Calculated properties

1. ordered Hf<sub>0.5</sub>Zr<sub>0.25</sub>Ti<sub>0.25</sub>O<sub>2</sub> [Pm, No. 6]: PET-MAD-S 1.6 (machine-learned potential) average volume per atom 11.3 Å3/atom